First-principles data

Cu₂MgGeTe₄ (space group Pmn2₁); r²SCAN+rVV10; volumetric mass density: 5.44 g/cm^3; signed distance to the hull of all other phases (positive above): 37 meV/atom; cohesive energy: 3.32 eV atom⁻¹
Sr₄Re₇O₂₈Cl (space group P1), spin polarization neglected; r2SCAN; volumetric mass density: 4.61 g/cm^3; cohesive energy: 5.72 eV atom⁻¹
CsSeO₃ (space group Cc); r²SCAN+rVV10; volumetric mass density: 4.04 g/cm^3; cohesive energy: 3.73 eV atom⁻¹
Rb₂NaAs (space group P6₃/mmc); r2SCAN; volumetric mass density: 3.11 g/cm^3; signed distance to the hull of all other phases (positive above): -14 meV/atom; cohesive energy: 1.83 eV atom⁻¹
LaPtSn₃ (space group I4mm); r2SCAN; volumetric mass density: 8.88 g/cm^3; cohesive energy: 4.58 eV atom⁻¹; total DOS at the Fermi energy: 0.253 per eV per atom
Nb2CP (space group P63/mmc); r2SCAN; volumetric mass density: 6.96 g/cm^3; signed distance to the hull of all other phases (positive above): 11 meV/atom; cohesive energy: 6.85 eV atom⁻¹; total DOS at the Fermi energy: 0.33 per eV per atom; vs lab value: density = 7.09 g/cm³ (theoretical density from lattice parameters)
SrTl₂In (space group P4/mmm); r2SCAN; volumetric mass density: 8.57 g/cm^3; signed distance to the hull of all other phases (positive above): 76 meV/atom; cohesive energy: 2.41 eV atom⁻¹; total DOS at the Fermi energy: 0.54 per eV per atom
ZrTiS4 (space group P2/m); r²SCAN+D4; volumetric mass density: 3.47 g/cm^3; signed distance to the hull of all other phases (positive above): 24 meV/atom
Tl₃AsTe₃ (space group P2₁3); r²SCAN+rVV10; volumetric mass density: 7.61 g/cm^3; cohesive energy: 2.75 eV atom⁻¹
β-PtO₂ (space group Pnnm); r²SCAN+rVV10; volumetric mass density: 11.84 g/cm^3; signed distance to the hull of all other phases (positive above): -195 meV/atom; cohesive energy: 4.61 eV atom⁻¹; vs lab value: PtO2 (phase not stated): density = 10200 kg/m³ (298 K)
SrAg₂ (space group P6/mmm); r²SCAN+rVV10; volumetric mass density: 6.48 g/cm^3; cohesive energy: 3.00 eV atom⁻¹; total DOS at the Fermi energy: 0.352 per eV per atom
KNa₂BiF₆ (space group R3); r2SCAN; volumetric mass density: 4.28 g/cm^3; signed distance to the hull of all other phases (positive above): 23 meV/atom; cohesive energy: 3.89 eV atom⁻¹
Sn3TeSe5 (space group P31m); r²SCAN+rVV10; volumetric mass density: 5.90 g/cm^3; signed distance to the hull of all other phases (positive above): 18 meV/atom; cohesive energy: 3.32 eV atom⁻¹
BiVS₂ (space group P6₃/mmc); r2SCAN; volumetric mass density: 6.43 g/cm^3; cohesive energy: 4.01 eV atom⁻¹; total DOS at the Fermi energy: 0.162 per eV per atom
CaMoB₄ (space group Cmmm); r2SCAN; volumetric mass density: 4.69 g/cm^3; cohesive energy: 5.81 eV atom⁻¹; total DOS at the Fermi energy: 0.201 per eV per atom
Heusler LuAu₂In; r2SCAN; volumetric mass density: 14.02 g/cm^3; signed distance to the hull of all other phases (positive above): 7 meV/atom; total DOS at the Fermi energy: 0.40 per eV per atom
ZrNiGeSi₂ (space group Cmmm); PBE; volumetric mass density: 5.85 g/cm^3; signed distance to the hull of all other phases (positive above): 106 meV/atom; cohesive energy: 5.27 eV atom⁻¹; total DOS at the Fermi energy: 0.20 per eV per atom
Ti₄N₃ (space group Pm3̄m); r2SCAN; volumetric mass density: 5.17 g/cm^3; signed distance to the hull of all other phases (positive above): 108 meV/atom; cohesive energy: 6.39 eV atom⁻¹; total DOS at the Fermi energy: 0.61 per eV per atom
PdGa₂ (space group Fm3̄m); r2SCAN; volumetric mass density: 7.87 g/cm^3; cohesive energy: 3.70 eV atom⁻¹; total DOS at the Fermi energy: 0.351 per eV per atom
SrMgAsF (space group P4/nmm); r2SCAN; volumetric mass density: 4.11 g/cm^3; signed distance to the hull of all other phases (positive above): 19 meV/atom; cohesive energy: 4.11 eV atom⁻¹
RhIr (space group P4/mmm); r2SCAN; volumetric mass density: 17.57 g/cm^3; signed distance to the hull of all other phases (positive above): 14 meV/atom; cohesive energy: 6.30 eV atom⁻¹; total DOS at the Fermi energy: 1.06 per eV per atom
Sm2ThAlC (space group P42/mmc); r2SCAN; volumetric mass density: 7.46 g/cm^3; signed distance to the hull of all other phases (positive above): 13 meV/atom; total DOS at the Fermi energy: 0.40 per eV per atom
TlPN₂ (space group I4̄2d); r²SCAN+rVV10; volumetric mass density: 8.48 g/cm^3; signed distance to the hull of all other phases (positive above): 150 meV/atom; cohesive energy: 4.12 eV atom⁻¹
AlCl₃ (space group C2/m); r²SCAN+rVV10; volumetric mass density: 2.51 g/cm^3; signed distance to the hull of all other phases (positive above): -531 meV/atom; cohesive energy: 3.78 eV atom⁻¹; vs lab value: density = 2.44 g/cm³ (288 to 298 K), cohesive energy = 1395.6 kJ/mol (298 K, standard enthalpy of atomisation)